Simulation summary

Compound	Symmetry	Method	Result
In1 Ru1 Ti2	P4/mmm, tetragonal	r2SCAN	ωp 3.30 eV; square root of the mean-square Fermi velocity 2.87 ×10⁵ m/s; ρ·λ 13.8 ×10⁻¹⁶ Ω m²; minimum plasma frequency 3.15 eV; max. plasma freq. 3.38 eV; ρλ along the most favorable axis 13.2 ×10⁻¹⁶ Ω m²
Cr1 Mo1 W4	P4/mmm, tetragonal	r2SCAN	imaginary part of the interband dielectric function at 3 eV 22; imaginary part of the interband dielectric function at 5 eV 23
Bi2 Ca5	C2/c, monoclinic	r2SCAN+rVV10	enthalpy of formation -0.71 eV atom⁻¹
Pt5 Sb1 Sn1	P4/mmm, tetragonal	r2SCAN	second-order elastic constant C11 244 GPa; second-order elastic constant C12 177 GPa; second-order elastic constant C13 165 GPa; second-order elastic constant C33 255 GPa; second-order elastic constant C44 34.0 GPa; second-order elastic constant C66 94.1 GPa
Br8 Na6 V1	Fm3̄m, cubic	r2SCAN+U+rVV10	μ_V 2.62 μB
Au7 Ca2 In1	P4̄m2, tetragonal	r2SCAN	color coordinate L* 81; a* (CIELAB colour) 3; CIELAB b* 12; C* 13
Ca2 Fe7 Mn1 O24 Sr6	Cmm2, orthorhombic	r2SCAN+U	⟨q_Bader⟩(Sr) 1.63 e; ⟨q_Bader⟩(Ca) 1.65 e; ⟨q_Bader⟩(Mn) 1.97 e; ⟨q_Bader⟩(Fe) 1.97 e; ⟨q_Bader⟩(O) -1.20 e
NiRuAl2	Fm-3m	r2SCAN	enthalpy of formation -0.73 eV atom⁻¹
Cl6 Cs1 Sb1 Sr1	P312, trigonal	r2SCAN+rVV10	E_above_hull 89 meV/atom; cohesive energy per atom 3.43 eV atom⁻¹; ρ_calc 2.77 g/cm^3; energy of formation including the spin-orbit interaction -1.937 eV atom⁻¹
Ag4 Al2 Zn5	P2/m, monoclinic	r2SCAN	⟨q_Bader⟩(Ag) -0.56 e; ⟨q_Bader⟩(Zn) 0.15 e; ⟨q_Bader⟩(Al) 0.76 e
Mn1 O8 P2 Sr1	P1̄, triclinic	r2SCAN+U	absolute difference between majority- and minority-spin VBM energies 0.05 eV; opposite-spin conduction band edge above the CBM 1.42 eV
FeCo4Zn	Cmmm	r2SCAN	second-order elastic constant C11 329 GPa; second-order elastic constant C12 159 GPa; second-order elastic constant C13 41.9 GPa; second-order elastic constant C22 229 GPa; second-order elastic constant C23 156 GPa; second-order elastic constant C33 332 GPa
La1 Na1 Nb1 O6 Sc1	C2/m, monoclinic	HSE06	calculated Eg (direct) 4.72 eV; calculated band gap including spin-orbit coupling 4.67 eV
KNaUF6	P-3	HSE06	calculated Eg 3.70 eV
La3 Sn4	Cmcm, orthorhombic	r2SCAN	imaginary part of the interband dielectric function at 0.5 eV 26; imaginary part of the interband dielectric function at 0.75 eV 28; imaginary part of the interband dielectric function at 1 eV 30; imaginary part of the interband dielectric function at 1.25 eV 30; imaginary part of the interband dielectric function at 1.5 eV 27; imaginary part of the interband dielectric function at 2 eV 21
Eu1 Os1 P2 Ru1	I4̄m2, tetragonal	r2SCAN	μ_Eu 6.79 μB; μ_Ru -0.04 μB; μ_Os -0.03 μB
Al14 Ni1	P4₂/mnm, tetragonal	r2SCAN	ħω_p (intraband, unscreened) 6.18 eV; minimum Drude plasma frequency over polarization directions 6.08 eV; lowest plasmon frequency 16.31 eV; −ε1/ε2 at 633 nm 1.8; fraction of incident sunlight absorbed by an opaque specimen 12 %; daylight transmission at 10 nm thickness 9 %
Nb4CuGaC2	P-6m2	r2SCAN	average Bader volume per Nb atom 13.5 Å^3; average Bader volume per Cu atom 17.6 Å^3; average Bader volume per Ga atom 19.4 Å^3; average Bader volume per C atom 11.1 Å^3
Ba3MgPt2O9	P-3m1	r2SCAN	net spin moment 0.13 μ_B/atom
Ba1 Co1 Sn3	I4mm, tetragonal	r2SCAN	number of electrons in occupied 5p states per Sn atom 2.9; normalized first moment of the occupied Sn 5p projected density of states about EF -2.62 eV
Ga3 Ir4 Ti1	Pmma, orthorhombic	r2SCAN	λ_dip (reflectance) 480 nm; R at the reflectance dip 44 %
Fe1 Li4 O6 Sb1	C2, monoclinic	r2SCAN+U	net spin moment 0.00 μ_B/atom
Ag3 Mg4 Pd1	P4/mmm, tetragonal	r2SCAN	ρλ along the worst axis 12.3 ×10⁻¹⁶ Ω m²
La1 S3 Sb1	Pnma, orthorhombic	r2SCAN	electron mass parallel to the b-axis 0.35 mₑ; conduction-band effective mass along c 0.90 mₑ; me* along a 1.5 mₑ